Calculated properties

attack of HF(aq) that breaks the Si–N bond of Si(NHSiH3)2(OH)-NHSiH3 (a cluster representing silicon nitride), extra explicit waters: 3, etchant: 1 M, mechanism: associative / r2SCAN-D4/SMD//B3LYP-D4 (remark: this method missed its lab check) / reactant-complex free energy at 25 °C, referenced to the free reactants 23.8 kJ mol⁻¹ / activation free energy from the separated reactants to the first transition state (Si–F bond formation) at 25 °C 44.8 kJ mol⁻¹ / ΔG(INT1, adduct) at 25 °C relative to separated reactants -9.3 kJ mol⁻¹ / Gibbs free energy change from the separated reactants to the second intermediate, an adduct, at 25 °C -5.1 kJ mol⁻¹ / Gibbs energy of the Si–N cleavage transition state (TS2) at 25 °C measured from the reactants at infinite separation 1.6 kJ mol⁻¹ / Gibbs energy ΔG of the post-reactive complex relative to the reactants at infinite separation (25 °C) -30.4 kJ mol⁻¹
Si–O bond cleavage in SiF3-OB(OH)2 (a borosilicate glass cluster model) by HF in aqueous solution, extra explicit waters: 3, etchant: 1 M, mechanism: associative / DLPNO-CCSD(T)/CBS//B3LYP-D4 plus ωB97M-V/SMD solvation (remark: this method missed its lab check) / reactant-complex free energy at 25 °C, referenced to the free reactants 31.5 kJ mol⁻¹ / Gibbs energy of activation for TS1 measured from the separated reactants (Si-F formation and H transfer, 25 °C) 38.8 kJ mol⁻¹ / ΔG(INT1, adduct) at 25 °C relative to separated reactants 2.6 kJ mol⁻¹ / G_rel of the second TS (H transfer and Si–O bond formation, 25 °C, zero at the isolated reactants) 34.6 kJ mol⁻¹ / Gibbs free energy change from the separated reactants to the second intermediate, an adduct, at 25 °C 13.9 kJ mol⁻¹ / Gibbs energy ΔG at 25 °C of the third intermediate (an adduct) referenced to infinitely separated reactants -2.0 kJ mol⁻¹
the aqueous cleavage of the Ti-N bond of TiF3-NH2 (a cluster model of the oxidised surface of a nitride of Ti) by F⁻, 3 further explicit waters, etchant at 1 mol/L, a path on which the metal first binds the new group / ωB97M-V/SMD//B3LYP-D4 (remark: this method missed its lab check; includes the metal's uptake of water; the metal may hold too few waters) / reactant-complex free energy at 25 °C, referenced to the free reactants -83.8 kJ mol⁻¹ / activation free energy from the separated reactants to the first transition state (Ti–F bond formation) at 25 °C -59.1 kJ mol⁻¹ / ΔG of the intermediate vs. separated reactants (bond intact, new ligand other than H2O on the metal, 25 °C) -128.2 kJ mol⁻¹ / Gibbs energy of the Ti–N cleavage transition state (TS2) at 25 °C measured from the reactants at infinite separation -86.7 kJ mol⁻¹ / Gibbs energy ΔG of the post-reactive complex relative to the reactants at infinite separation (25 °C) -121.7 kJ mol⁻¹
aqueous cleavage of the Si-C bond of Si(OH)3-CH2SiH3 (a cluster model of SiC or SiCO) by water (helped by ethylenediamine), extra explicit waters: 3, etchant: 1 M, mechanism: associative / PBE0-D3(BJ)/SMD//B3LYP-D4 (remark: this method missed its lab check) / reactant-complex free energy at 25 °C, referenced to the free reactants -1.3 kJ mol⁻¹ / Gibbs energy of activation for TS1 measured from the separated reactants (Si-O formation and H transfer, 25 °C) 62.0 kJ mol⁻¹ / ΔG of the adduct intermediate with respect to the separate reactants at 25 °C 49.3 kJ mol⁻¹ / Gibbs free energy of TS2 (Si–C bond cleavage with H transfer) relative to the separated reactants at 25 °C 114.9 kJ mol⁻¹ / Gibbs energy ΔG of the post-reactive complex relative to the reactants at infinite separation (25 °C) -74.1 kJ mol⁻¹
attack of H3PO4(aq) that breaks the Si–N bond of Si(NHSiH3)2(NH2)-NHSiH3 (a cluster representing silicon nitride), extra explicit waters: 3, etchant: 1 M, mechanism: associative / r2SCAN-D4/SMD//B3LYP-D4 (remark: this method missed its lab check) / reactant-complex free energy at 25 °C, referenced to the free reactants -17.8 kJ mol⁻¹ / activation free energy from the separated reactants to the first transition state (Si–O bond formation) at 25 °C 17.2 kJ mol⁻¹ / ΔG(INT1, adduct) at 25 °C relative to separated reactants -25.7 kJ mol⁻¹ / TS2 free energy referenced to the free reactants (H-transfer step, T = 25 °C) -30.2 kJ mol⁻¹ / Gibbs free energy change from the separated reactants to the second intermediate, an adduct, at 25 °C -24.0 kJ mol⁻¹ / Gibbs free energy of TS3 (Si-N bond cleavage) relative to the separated reactants at 25 °C -9.9 kJ mol⁻¹
cleavage of the Si–H bond in the SiGe cluster model Si(GeH3)3–H by HF in aqueous solution, extra explicit waters: 3, etchant: 1 M, mechanism: associative / ωB97M-V/C-PCM//B3LYP-D4 (remark: this method missed its lab check) / reactant-complex free energy at 25 °C, referenced to the free reactants 45.2 kJ mol⁻¹ / ΔG of the adduct intermediate with respect to the separate reactants at 25 °C 104.1 kJ mol⁻¹ / relative Gibbs energy of TS2 (Si-H cleavage and H transfer, 25 °C, separated reactants = 0) 97.0 kJ mol⁻¹ / Gibbs energy ΔG of the post-reactive complex relative to the reactants at infinite separation (25 °C) -24.7 kJ mol⁻¹
aqueous Si-Si bond oxidation reaction Si(SiH3)2(OH)-SiH3 + H2O2 (cluster model of silicon), microsolvated by 2 additional H2O, c(etchant) = 1 mol/L, oxidation in multiple steps / ωB97M-V/SMD//B3LYP-D4 (remark: this method missed its lab check) / reactant-complex free energy at 25 °C, referenced to the free reactants 17.8 kJ mol⁻¹ / ΔG of the adduct intermediate with respect to the separate reactants at 25 °C 92.3 kJ mol⁻¹ / Gibbs energy at 25 °C of the second activated complex (formation of Si–O, scission of Si–Si and O–O, transfer of hydrogen) taking the separated reactants as zero 108.3 kJ mol⁻¹ / Gibbs energy ΔG of the post-reactive complex relative to the reactants at infinite separation (25 °C) -505.6 kJ mol⁻¹
aqueous reaction Si(OH)3-NH2 + H2PO4⁻ (Si–N scission, SiN_x cluster model), extra explicit waters: 3, etchant: 1 M, mechanism: associative / PBE0-D3(BJ)/SMD//B3LYP-D4 (remark: this method missed its lab check) / reactant-complex free energy at 25 °C, referenced to the free reactants -1.2 kJ mol⁻¹ / activation free energy from the separated reactants to the first transition state (Si–O bond formation) at 25 °C 18.2 kJ mol⁻¹ / ΔG of the adduct intermediate with respect to the separate reactants at 25 °C -36.2 kJ mol⁻¹ / Gibbs energy of the Si–N cleavage transition state (TS2) at 25 °C measured from the reactants at infinite separation -7.4 kJ mol⁻¹ / Gibbs energy ΔG of the post-reactive complex relative to the reactants at infinite separation (25 °C) -59.5 kJ mol⁻¹
HF-mediated hydrolytic cleavage of the silicon–hydrogen bond of Si(SiH3)3-H (a molecular model of silicon) in water, extra explicit waters: 3, etchant: 1 M, mechanism: associative / LC-ωPBE-D3(BJ)/SMD//B3LYP-D4 (remark: this method missed its lab check) / reactant-complex free energy at 25 °C, referenced to the free reactants 28.8 kJ mol⁻¹ / Gibbs free energy of the first transition state (Si-O bond formation and 2 H transfers) relative to the separated reactants at 25 °C 138.2 kJ mol⁻¹ / ΔG of the adduct intermediate with respect to the separate reactants at 25 °C 132.4 kJ mol⁻¹ / Gibbs energy ΔG of the post-reactive complex relative to the reactants at infinite separation (25 °C) -8.1 kJ mol⁻¹
Si–Ge bond cleavage in SiH2(OH)-Ge(GeH3)3 (a cluster model of SiGe) by OH⁻ in aqueous solution, extra explicit waters: 3, etchant: 1 M, mechanism: associative / r2SCAN-D4/SMD//B3LYP-D4 (remark: this method missed its lab check) / reactant-complex free energy at 25 °C, referenced to the free reactants -15.9 kJ mol⁻¹ / activation free energy from the separated reactants to the first transition state (Si–O bond formation) at 25 °C 38.0 kJ mol⁻¹ / ΔG(INT1, adduct) at 25 °C relative to separated reactants 13.5 kJ mol⁻¹ / Gibbs energy of the Si–Ge cleavage transition state (TS2) at 25 °C measured from the reactants at infinite separation 19.0 kJ mol⁻¹ / ΔG of the second intermediate vs. separated reactants (bond broken, new group bound to the center, 25 °C) -52.5 kJ mol⁻¹ / relative Gibbs energy of the third transition state (hydrogen transfer, 25 °C, separated reactants = 0) -33.6 kJ mol⁻¹
the aqueous cleavage of the Si-O bond of Si(OH)3-OH by HF, 3 further explicit waters, etchant at 1 mol/L, associative path / ωB97M-V/C-PCM//B3LYP-D4 (remark: this method missed its lab check) / reactant-complex free energy at 25 °C, referenced to the free reactants 18.2 kJ mol⁻¹ / activation free energy from the separated reactants to the first transition state (Si–F bond formation) at 25 °C 70.6 kJ mol⁻¹ / ΔG(INT1, adduct) at 25 °C relative to separated reactants 37.4 kJ mol⁻¹ / Gibbs free energy change from the separated reactants to the second intermediate, an adduct, at 25 °C 19.0 kJ mol⁻¹ / Gibbs free energy of TS3 (Si-O bond cleavage) relative to the separated reactants at 25 °C 25.2 kJ mol⁻¹ / Gibbs energy ΔG of the post-reactive complex relative to the reactants at infinite separation (25 °C) -6.3 kJ mol⁻¹
aqueous reaction Si(NH2)3-N(SiH3)2 + NH2O⁻ (Si–N scission, SiN_x cluster model), extra explicit waters: 3, etchant: 1 M, mechanism: associative / LC-ωPBE-D3(BJ)/SMD//B3LYP-D4 (remark: this method missed its lab check) / reactant-complex free energy at 25 °C, referenced to the free reactants 22.3 kJ mol⁻¹ / activation free energy from the separated reactants to the first transition state (Si–O bond formation) at 25 °C 97.0 kJ mol⁻¹ / ΔG of the adduct intermediate with respect to the separate reactants at 25 °C 37.9 kJ mol⁻¹ / Gibbs energy of the Si–N cleavage transition state (TS2) at 25 °C measured from the reactants at infinite separation 67.6 kJ mol⁻¹ / Gibbs energy ΔG of the post-reactive complex relative to the reactants at infinite separation (25 °C) 4.5 kJ mol⁻¹
the aqueous cleavage of the Si-H bond of SiH2(SiH3)-H (a cluster model of silicon) by HF, 3 further explicit waters, etchant at 1 mol/L, direct path with no adduct / DLPNO-CCSD(T)/CBS//B3LYP-D4 plus ωB97M-V/SMD solvation (remark: this method missed its lab check) / reactant-complex free energy at 25 °C, referenced to the free reactants 29.9 kJ mol⁻¹ / transition-state Gibbs energy with respect to the separated reactants at 25 °C (Si-F bond forming, Si-H bond breaking, 4 hydrogen transfers) 102.4 kJ mol⁻¹ / Gibbs energy ΔG of the post-reactive complex relative to the reactants at infinite separation (25 °C) -37.9 kJ mol⁻¹
the aqueous cleavage of the Si-N bond of Si(NHSiH3)2(NH2)-NHSiH3 (a cluster model of silicon nitride) by water, 3 further explicit waters, in pure water, associative path / ωB97M-V/SMD//B3LYP-D4 (remark: this method missed its lab check) / reactant-complex free energy at 25 °C, referenced to the free reactants 11.3 kJ mol⁻¹ / activation free energy from the separated reactants to the first transition state (Si–O bond formation) at 25 °C 85.8 kJ mol⁻¹ / ΔG(INT1, adduct) at 25 °C relative to separated reactants 0.5 kJ mol⁻¹ / ΔG‡ of TS2 (2 H transfers) measured from the separated reactants at 25 °C 54.0 kJ mol⁻¹ / Gibbs free energy change from the separated reactants to the second intermediate, an adduct, at 25 °C 25.7 kJ mol⁻¹ / Gibbs energy ΔG of the post-reactive complex relative to the reactants at infinite separation (25 °C) -29.9 kJ mol⁻¹
the aqueous cleavage of the Ge-H bond of Ge(OH)3-H by HF2⁻, 3 further explicit waters, etchant at 1 mol/L, associative path / r2SCAN-D4/SMD//B3LYP-D4 (remark: this method missed its lab check) / reactant-complex free energy at 25 °C, referenced to the free reactants 4.8 kJ mol⁻¹ / activation free energy from the separated reactants to the first transition state (Ge–F bond formation) at 25 °C 30.5 kJ mol⁻¹ / ΔG of the adduct intermediate with respect to the separate reactants at 25 °C 20.2 kJ mol⁻¹ / relative Gibbs energy of TS2 (Ge-H cleavage and H transfer, 25 °C, separated reactants = 0) 87.7 kJ mol⁻¹ / Gibbs energy ΔG of the post-reactive complex relative to the reactants at infinite separation (25 °C) -40.0 kJ mol⁻¹
Ge-O bond breaking by HCl(aq) in GeO2 modeled as a Ge(OH)3-OGe(OH)3 cluster, 3 more waters included explicitly, 1 mol dm⁻³ etchant with its components already associated, proceeds associatively / PBE0-D3(BJ)/SMD//B3LYP-D4 (remark: this method missed its lab check) / reactant-complex free energy at 25 °C, referenced to the free reactants -0.5 kJ mol⁻¹ / ΔG(INT1, adduct) at 25 °C relative to separated reactants 21.3 kJ mol⁻¹ / Gibbs free energy change from the separated reactants to the second intermediate, an adduct, at 25 °C 18.0 kJ mol⁻¹ / Gibbs free energy of TS3 (Ge-O bond cleavage) relative to the separated reactants at 25 °C 26.3 kJ mol⁻¹ / Gibbs energy ΔG of the post-reactive complex relative to the reactants at infinite separation (25 °C) 3.5 kJ mol⁻¹
NH4⁺-assisted cleavage by F⁻ of the Si–O bond in a Si(OSiH3)(OH)2-OSiH3 cluster representing SiO2 in water, 3 more waters included explicitly, 1 mol dm⁻³ etchant with its components already associated, proceeds associatively / PBE0-D3(BJ)/SMD//B3LYP-D4 (remark: this method missed its lab check) / reactant-complex free energy at 25 °C, referenced to the free reactants 7.6 kJ mol⁻¹ / activation free energy from the separated reactants to the first transition state (Si–F bond formation) at 25 °C 41.7 kJ mol⁻¹ / ΔG of the adduct intermediate with respect to the separate reactants at 25 °C 28.2 kJ mol⁻¹ / Gibbs energy of the Si–O cleavage transition state (TS2) at 25 °C measured from the reactants at infinite separation 65.0 kJ mol⁻¹ / Gibbs energy ΔG of the post-reactive complex relative to the reactants at infinite separation (25 °C) 23.4 kJ mol⁻¹
the aqueous cleavage of the Si-Si bond of SiH2(OH)-SiH2F (a cluster model of silicon) by water, 3 further explicit waters, in pure water, associative path / PBE0-D3(BJ)/SMD//B3LYP-D4 (remark: this method missed its lab check) / reactant-complex free energy at 25 °C, referenced to the free reactants 13.0 kJ mol⁻¹ / Gibbs free energy of the first transition state (Si-O bond formation and 2 H transfers) relative to the separated reactants at 25 °C 65.3 kJ mol⁻¹ / ΔG of the adduct intermediate with respect to the separate reactants at 25 °C 60.1 kJ mol⁻¹ / G_rel of TS2 (Si–Si scission + 2 H transfers, 25 °C, zero at isolated reactants) 100.6 kJ mol⁻¹ / Gibbs energy ΔG of the post-reactive complex relative to the reactants at infinite separation (25 °C) -85.9 kJ mol⁻¹
Ga–O bond scission in Ga(OH)2(H2O)–OIn(OH)2(H2O) (cluster model of In-, Ga-, Zn- or Sn-based oxides like IGZO or ITO) by H3PO4 in water, 3 additional explicit water molecules, 1 M etchant, pathway in which the metal first binds the incoming group / r2SCAN-D4/SMD//B3LYP-D4 (remark: this method missed its lab check; includes the metal's uptake of water; the metal may hold too few waters; forms with a further bridge, which can be much lower, were left out) / reactant-complex free energy at 25 °C, referenced to the free reactants -71.0 kJ mol⁻¹ / Gibbs energy of activation for TS1 measured from the separated reactants (Ga-O formation and H transfer, 25 °C) -61.9 kJ mol⁻¹ / ΔG of the intermediate vs. separated reactants (bond intact, new ligand other than H2O on the metal, 25 °C) -90.9 kJ mol⁻¹ / Gibbs energy of the Ga–O cleavage transition state (TS2) at 25 °C measured from the reactants at infinite separation -45.6 kJ mol⁻¹ / Gibbs energy ΔG of the post-reactive complex relative to the reactants at infinite separation (25 °C) -75.8 kJ mol⁻¹
F⁻ attack on a Sn(OH)3-OSn(OH)3 cluster representing SnO2 with Sn–O bond rupture in aqueous medium, 2 additional explicit water molecules, 1 M etchant, pathway in which the metal first binds the incoming group / ωB97M-V/SMD//B3LYP-D4 (remark: this method missed its lab check; includes the metal's uptake of water; the metal may hold too few waters; forms with a further bridge, which can be much lower, were left out) / reactant-complex free energy at 25 °C, referenced to the free reactants -63.9 kJ mol⁻¹ / Gibbs energy of activation for TS1 measured from the separated reactants (Sn-F formation and H transfer, 25 °C) -53.5 kJ mol⁻¹ / ΔG of the intermediate vs. separated reactants (bond intact, new ligand other than H2O on the metal, 25 °C) -111.5 kJ mol⁻¹ / Gibbs energy of the Sn–O cleavage transition state (TS2) at 25 °C measured from the reactants at infinite separation -66.6 kJ mol⁻¹ / Gibbs energy ΔG of the post-reactive complex relative to the reactants at infinite separation (25 °C) -74.9 kJ mol⁻¹
NH4⁺-assisted cleavage by F⁻ of the Si–O bond in a Si(OH)2F-OSi(OH)3 cluster representing SiO2 in water, 3 more waters included explicitly, 1 mol dm⁻³ etchant with its components already associated, proceeds associatively / LC-ωPBE-D3(BJ)/SMD//B3LYP-D4 (remark: this method missed its lab check) / reactant-complex free energy at 25 °C, referenced to the free reactants -4.4 kJ mol⁻¹ / activation free energy from the separated reactants to the first transition state (Si–F bond formation) at 25 °C 23.1 kJ mol⁻¹ / ΔG of the adduct intermediate with respect to the separate reactants at 25 °C -0.8 kJ mol⁻¹ / Gibbs energy of the Si–O cleavage transition state (TS2) at 25 °C measured from the reactants at infinite separation 57.7 kJ mol⁻¹ / Gibbs energy ΔG of the post-reactive complex relative to the reactants at infinite separation (25 °C) 18.5 kJ mol⁻¹
water-induced Si–C bond rupture in a low-κ organosilicate modeled as a SiF3-CH3 cluster in aqueous solution, +3 explicit H2O, pure H2O, associative / PBE0-D3(BJ)/SMD//B3LYP-D4 (remark: this method missed its lab check) / reactant-complex free energy at 25 °C, referenced to the free reactants 23.1 kJ mol⁻¹ / activation free energy from the separated reactants to the first transition state (Si–O bond formation) at 25 °C 35.6 kJ mol⁻¹ / ΔG of the adduct intermediate with respect to the separate reactants at 25 °C 32.0 kJ mol⁻¹ / Gibbs free energy change from the separate reactants to transition state 2 (Si–C bond rupture with 2 H transfers) at 25 °C 147.9 kJ mol⁻¹ / Gibbs energy ΔG of the post-reactive complex relative to the reactants at infinite separation (25 °C) -50.4 kJ mol⁻¹
silicon–chlorine bond cleavage by HF in aqueous media on a halogen-etched silicon surface modeled as a SiH(SiH3)2–Cl cluster, extra explicit waters: 3, etchant: 1 M, mechanism: associative / DLPNO-CCSD(T)/CBS//B3LYP-D4 plus ωB97M-V/SMD solvation (remark: this method missed its lab check) / reactant-complex free energy at 25 °C, referenced to the free reactants 31.9 kJ mol⁻¹ / Gibbs free energy of the first transition state (Si-F bond formation and 2 H transfers) relative to the separated reactants at 25 °C 44.2 kJ mol⁻¹ / ΔG of the adduct intermediate with respect to the separate reactants at 25 °C 16.0 kJ mol⁻¹ / Gibbs energy ΔG of the post-reactive complex relative to the reactants at infinite separation (25 °C) 4.6 kJ mol⁻¹
the aqueous cleavage of the Si-O bond of Si(OH)3-OSi(OH)F2 (a cluster model of SiO2) by F⁻, 3 further explicit waters, etchant at 1 mol/L, associative path / LC-ωPBE-D3(BJ)/SMD//B3LYP-D4 (remark: this method missed its lab check) / reactant-complex free energy at 25 °C, referenced to the free reactants -4.2 kJ mol⁻¹ / activation free energy from the separated reactants to the first transition state (Si–F bond formation) at 25 °C 37.5 kJ mol⁻¹ / ΔG of the adduct intermediate with respect to the separate reactants at 25 °C 5.8 kJ mol⁻¹ / Gibbs energy of the Si–O cleavage transition state (TS2) at 25 °C measured from the reactants at infinite separation 39.6 kJ mol⁻¹ / Gibbs energy ΔG of the post-reactive complex relative to the reactants at infinite separation (25 °C) 11.7 kJ mol⁻¹